Computed values

[r2SCAN+rVV10] CdI2-type hafnium diselenide, nanosheet, 1 ML: cleaving energy = 0.30 J m⁻²
[PBE] nickel, (111) thin film, ca. 10 Å thick: a-axis length = 2.488 Å, mean nearest-neighbour distance = 2.471 Å, z_max − z_min of the atomic positions = 8.070 Å
[PBE] orthorhombic platinum silicide(0 1 0) slab, film thickness 5.4 Å: mean nearest-neighbour distance = 2.396 Å, distance between the top and bottom atomic planes of the slab = 3.495 Å, shortest interatomic contact = 2.383 Å
[r2SCAN] S5SeSn2Ta, nanosheet: density of states within about 0.4 eV of the Fermi energy = 0.207 states/eV per atom
[PET-OMat-S+D3(BJ) (machine-learned potential)] HfS8Sn2Zr in #6, nanosheet, 1 ML: cleaving energy = 0.35 J m⁻²
[HSE06@PBE] AlGaP3Tl in #44: calculated minimum vertical band gap = 1.419 eV
[rev-vdW-DF2] AlGa3N4(11-20) slab in #156, film thickness 4.7 Å: E_vac − E_CBM = 4.36 eV
[PBEsol] niobium phosphide in #109, neutral interstitial niobium (Nb_i), supercell size: 36 atoms: maximum atomic displacement in the host lattice = 2.096 Å
[PBE] In4GaAs2Sb3 in R3m, (11-20) surface, 6.7 Å film: E_vac − E_CBM = 4.32 eV
[PBE] Cu in Fm-3m, (001) surface, 3.6 Å film: work function φ = 4.73 eV; vs expt.: work function = 4.6 eV (single crystal, (001) face)
[LDA] Ge3Si3N8 in Imm2, Al substituting for Si (6-fold site), 1 in 6 (remark: doubtful: it includes the strain energy of another functional's geometry): ΔE_sub = 1.24 eV
[PBEsol] NbSb2 in C2/m, (010) surface, 5.4 Å film: specific surface energy = 1.41 J m⁻²
[PBEsol] CoNiPt(1 1 0) slab in #107, film thickness 3.7 Å: specific surface energy = 2.49 J m⁻²
[PBE] Sn2SO, sheet (remark: doubtful: it includes the strain energy of another functional's geometry): mixing enthalpy ΔH_mix with respect to SnO and SnS in the same 2D structure = 93.62 meV atom⁻¹
[PBE0@PBE] MgZn4S5 in I-4, (100) surface, 8.6 Å film: calculated minimum vertical band gap = 3.550 eV
[PET-OMat-S (machine-learned potential)] Ga6NP5 in #157: polycrystalline P-wave velocity = 6.053 km s⁻¹, transverse acoustic velocity vT in polycrystalline form = 3.566 km s⁻¹, Debye characteristic temperature from elastic data = 440.4 K
[PBEsol] vacancy-ordered double perovskite cesium hexaiodotellurate(1 1 1) slab, film thickness 6.7 Å: ionization potential (IP) = 5.78 eV
[MACE-MPA-0 (machine-learned potential)] GaSe, Ge substituting for Ga in a sheet, 1 in 18: ΔE_sub = 1.05 eV
[PBE] Hf3Sc, (0001) thin film, ~10 Å thick, outermost Hf replaced by Ta: density of states within about 0.2 eV of the Fermi energy = 1.204 states/eV per atom
[PET-MAD-S 1.6 (machine-learned potential)] CdHgS2(11-20) slab in #160, film thickness 8.3 Å: specific surface energy = 0.33 J m⁻²
[PBE0@PBE] BrCs3I2(1 0 0) slab in #65, film thickness 15.7 Å: calculated minimum vertical band gap = 5.048 eV
[MACE-MPA-0 (machine-learned potential)] Al2CoRu in #225: V/N = 12.6 A^3/atom
[PBE+D3(BJ)] 6R-lead diiodide, nanosheet, N = 3 layers: mean nearest-neighbour distance = 3.241 Å, z_max − z_min of the atomic positions = 17.91 Å, mean interlayer distance = 7.057 Å
[r2SCAN+D3(BJ)] Mo4S5Se3 in #156: calculated width of the largest electronic gap close to EF = 0.477 eV, calculated HOMO-LUMO energy gap ΔEHL = 0.477 eV